Simulation summary

Formula	Symmetry	Method	Calculated direct band gap [eV]	Calculated band-gap energy (incl. SOC) [eV]
Li2ZnGeO4	Pc, monoclinic	HSE06	5.09	5.09